When MnAsO4 (space group Pnma) is calculated with r2SCAN+U (remark: Some of its fitted couplings may be false, so none of these values can be relied on), the Neel temperature is 18 K, the mean field temperature is 27 K, the Curie Weiss temperature is -26 K, the magnon bandwidth is 4.7 meV, the fastest magnon speed is 1.7 km/s and the slowest magnon speed is 0.49 km/s.

When Sr<sub>3</sub>AuAl<sub>3</sub>Si<sub>2</sub> (space group P-62m, no. 189) is calculated with DFT-r2SCAN, the wavelength (dip in reflectance) is 450 nm and the reflectance (dip in reflectance) is 52 %.